crystal  space group  method  remark  mixing enthalpy with respect to Cm Zn4Se3Te and Cm Mg4Se3Te [meV/atom]
Mg5Zn3Se6Te2  No. 1  GGA-PBE  doubtful: it includes the strain energy of another functional's geometry  -0.276